crystal  symmetry  case  functional  remark  result
ZrGe  Pnma  (210) surface  r2SCAN meta-GGA  on (210), with the saddle 0.21 eV below the gas  activation barrier Ea for dissociative adsorption of H2O(g) calculated with the r2SCAN functional 0.00 eV
trigonal Mg2Rh3Bi  P-3m1  neutral point defect Vac_Mg, Mg-rich  r2SCAN meta-GGA  -  energy of formation 2.11 eV